DFT results

Ni$_{12}$In$_3$Sn (No. 123) / r²SCAN / N(E) within ~0.4 eV of E$_F$ 0.727 states/eV per atom / spin polarization near E$_F$ -46.07 % / largest on-site spin moment 0.350 μB